{"compound": "a-InGaZnO4 at a low density of 5.53 g/cm³", "system": "interstitial H (charge 0; as H on metal; nearest metals Zn at 1.7 Å, In at 2.4 Å, Zn at 2.7 Å, Zn at 3.0 Å and Zn at 3.8 Å)", "method": "HSE06 on r2SCAN geometries", "remark": "not checked against measurements; a learned potential made the glass; the structure isn't a minimum in HSE06; this form is never the stable one in HSE06", "overall ESR hyperfine broadening from In, Ga and H nuclei (standard deviation σ) [mT]": 22.4, "standard deviation of the complete electron paramagnetic resonance line shape from hyperfine coupling to all indium, gallium and hydrogen nuclei but the single largest contributor [mT]": 15.1, "spin PR (fraction of the ~170-atom supercell)": 0.034}